compound	space group	functional	refractive index at 589 nm (nearly perpendicular to the bc plane)	refractive index at 589 nm (at 4° from c)	refractive index at 589 nm (along b)
monoclinic Sr6As2PN	P21/c, monoclinic	r²SCAN+rVV10 shifted to the HSE06 gap	3.06	3.20	3.33